Simulation summary

## the asymmetric 38.2° tilt grain boundary about [111], (0 1 -1)/(-5 8 -3) in fcc Ir
LAK + Landauer transport results
remark: the same calculation in r2SCAN missed its lab check
specific resistance: 0.761 fΩ m²
average probability of electron reflection: 60.0 %
Landauer G/A: 0.7888 ×10¹⁵ S/m²

## CsCl-type IrAl(110) / 4 atomic planes of bcc Ta(110) / CsCl-type IrAl(110) junction, bottom-up layer order, 4:6:4 surface meshes in the common cell, largest strain 3.1%, in-plane misorientation of close-packed rows 16° between layers 1 and 2 and 16° between layers 2 and 3
PBEsol+SOC + Landauer transport results
remark: the same calculation in r2SCAN missed its lab check on sharp joins of pure metals; an idealized interface
specific resistance: 11.5 fΩ m²
average probability of electron reflection: 78.5 %
Landauer G/A: 0.06845 ×10¹⁵ S/m²

## the bcc Mo(110) / Al2Mo-terminated R-3c Al5Mo(0001) junction, listed from the bottom up, matched at 15:5 surface cells, strained by up to 2.7%, close-packed rows parallel
LAK + Landauer transport results
remark: the same calculation in r2SCAN missed its lab check on sharp joins of pure metals; an idealized interface
specific resistance: 3.12 fΩ m²
average electron reflection coefficient, incident from the bottom Mo: 81.4 %
average electron reflection probability on incidence from the upper Al5Mo: 47.3 %
Landauer G/A: 0.2060 ×10¹⁵ S/m²

## fcc Rh Σ3 [1-10] ATGB with (55-7)/(-1-13) planes
LAK + Landauer transport results
remark: the same calculation in r2SCAN missed its lab check
specific resistance: 0.339 fΩ m²
R̄ (incident from (55-7) grain): 42.6 %
R̄ (incident from (-1-13) grain): 45.5 %
Landauer G/A: 1.299 ×10¹⁵ S/m²

## interface of fcc Al and C11b MoSi2 with Al(111) ∥ MoSi2(110), listed bottom to top, common cell with 7:3 surface unit cells, peak strain 2.5%, successive crystals' close-packed directions rotated 19°
r2SCAN + Landauer transport results
remark: this method missed its lab check on sharp joins of pure metals; an idealized interface; sensitive to the cell, as the crystal has few channels
specific resistance: 9.02 fΩ m²
average electron reflection coefficient, incident from the bottom Al: 94.5 %
average electron reflection probability on incidence from the upper MoSi2: 36.3 %
Landauer G/A: 0.07248 ×10¹⁵ S/m²

## the Σ9 (552)/(-1-12)[1-10] asymmetric tilt grain boundary in CsCl-type NiAl
PBEsol + Landauer transport results
remark: the same calculation in r2SCAN missed its lab check on pure metals' clean boundaries; may depend on the cell's size
specific resistance: 0.839 fΩ m²
R̄ (incident from (552) grain): 47.1 %
R̄ (incident from (-1-12) grain): 46.7 %
Landauer G/A: 0.5594 ×10¹⁵ S/m²

## the Mo2N (fcc metal with ordered N in half of its octahedral holes)(001) / fcc Cu(111) junction, listed from the bottom up, matched at 3:10 surface cells, strained by up to 1.5%, each crystal's close-packed rows turned from the last one's by 14°
r2SCAN + Landauer transport results
remark: this method missed its lab check on sharp joins of pure metals; an idealized interface; may not be converged
specific resistance: 2.58 fΩ m²
average reflected fraction of electrons incident from the lower Mo2N crystal: 66.4 %
average reflection probability R for electrons incident from the upper Cu side: 75.5 %
Landauer G/A: 0.2750 ×10¹⁵ S/m²

## Σ21 (4-21)[11-2] symmetric tilt grain boundary in bcc Ta
r2SCAN + Landauer transport results
remark: this method missed its lab check
specific resistance: 0.707 fΩ m²
average probability of electron reflection: 55.1 %
Landauer G/A: 0.7796 ×10¹⁵ S/m²

## interface of fcc Cu and C11b WSi2 with Cu(111) ∥ WSi2(110), bottom-to-top order, commensurate at 3:1 surface unit cells, ≤1.9% strain, close-packed directions aligned
r2SCAN + Landauer transport results
remark: this method missed its lab check on sharp joins of pure metals; an idealized interface; sensitive to the cell, as the crystal has few channels
specific resistance: 11.6 fΩ m²
average electron reflection coefficient, incident from the bottom Cu: 94.3 %
average electron reflection probability on incidence from the upper WSi2: 52.6 %
Landauer G/A: 0.06316 ×10¹⁵ S/m²

## asymmetric 56° (-7 -3 2)/(-3 -1 6) GB in θ-phase CuAl2
PBEsol + Landauer transport results
remark: the same calculation in r2SCAN missed its lab check on pure metals' clean boundaries
specific resistance: 0.816 fΩ m²
R̄ (incident from (-7 -3 2) grain): 42.7 %
R̄ (incident from (-3 -1 6) grain): 47.9 %
Landauer G/A: 0.5548 ×10¹⁵ S/m²

## Ir(111)/VSi2(0001) (fcc/C40) heterointerface, bottom-to-top order, commensurate at 3:1 surface unit cells, ≤2% strain, close-packed directions aligned
LAK + Landauer transport results
remark: the same calculation in r2SCAN missed its lab check on sharp joins of pure metals; an idealized interface
specific resistance: 2.40 fΩ m²
average electron reflection coefficient, incident from the bottom Ir: 87.2 %
average electron reflection probability on incidence from the upper VSi2: 31.3 %
Landauer G/A: 0.2472 ×10¹⁵ S/m²

## RuSi(110)/O/RuSi(110) sandwich (CsCl-type RuSi, 3.3 O atoms per nm²), stack given from the bottom upwards, close-packed rows aligned
r2SCAN + Landauer transport results
remark: this method missed its lab check on sharp joins of pure metals; an idealized interface; a lower structure may exist
specific resistance: 3.29 fΩ m²
average probability of electron reflection: 58.5 %
Landauer G/A: 0.1781 ×10¹⁵ S/m²

## fcc Ir(111) / Si-terminated fluorite NiSi2(111) junction, listed bottom to top, common cell with 13:7 surface unit cells, peak strain 1.4%, successive crystals' close-packed directions rotated 5°
PBEsol + Landauer transport results
remark: the same calculation in r2SCAN missed its lab check on sharp joins of pure metals; an idealized interface
specific resistance: 2.09 fΩ m²
average electron reflection coefficient, incident from the bottom Ir: 82.8 %
average electron reflection probability on incidence from the upper NiSi2: 51.1 %
Landauer G/A: 0.3199 ×10¹⁵ S/m²

## N-terminated rock-salt TiN(111) / CsCl-type RuAl(110) junction, listed bottom to top, common cell with 10:6 surface unit cells, peak strain 1.2%, successive crystals' close-packed directions rotated 19°
PBEsol + Landauer transport results
remark: the same calculation in r2SCAN missed its lab check on sharp joins of pure metals; an idealized interface
specific resistance: 1.37 fΩ m²
average reflected fraction of electrons incident from the lower TiN crystal: 64.1 %
average electron reflection probability on incidence from the upper RuAl: 65.4 %
Landauer G/A: 0.4721 ×10¹⁵ S/m²

## junction of hcp osmium with hcp ruthenium, both (0001)-oriented, bottom layer first, strain at most 0.6%, close-packed rows parallel
LAK + Landauer transport results
remark: the same calculation in r2SCAN missed its lab check; an idealized interface
specific resistance: 0.0856 fΩ m²
average electron reflection coefficient, incident from the bottom Os: 4.51 %
average reflection probability R for electrons incident from the upper Ru side: 18.6 %
Landauer G/A: 1.350 ×10¹⁵ S/m²

## hcp Ru(0001) / Pd3Si-terminated Fe2P-type Pd2Si(0001) junction, listed bottom to top, common cell with 16:3 surface unit cells, peak strain 1.8%, successive crystals' close-packed directions rotated 21°
LAK + Landauer transport results
remark: the same calculation in r2SCAN missed its lab check on sharp joins of pure metals; an idealized interface; may not be converged
specific resistance: 2.36 fΩ m²
average electron reflection coefficient, incident from the bottom Ru: 83.7 %
average electron reflection probability on incidence from the upper Pd2Si: 44.5 %
Landauer G/A: 0.2712 ×10¹⁵ S/m²